DFT results

Crystal & Space group & System & Theory & Remark & Volume [Å³/atom] \\
\hline
C16H11IO & P1 & - & r²SCAN+D4 & - & 11.0 \\
trimanganese dinitride & I4/mmm, tetragonal & ε_[001] = -1.5%, uniaxial & DFT (PBEsol) & not the ground state & 9.2 \\
TiNb2Mo4 & R3m & - & HSE06 hybrid DFT & - & 16.7 \\
calcium bismuth tantalum oxide Ca2BiTaO6 & Amm2, orthorhombic & - & DFT (PBEsol) & - & 20.9 \\